Within r2SCAN, amorphous Fe74B26 (remark: a learned potential made the glass) is found to have a density of 7.238 g/cm³, a mean coordination of 12.085, a mean bond length of 2.435 Å and a formation energy of -0.011 eV/atom.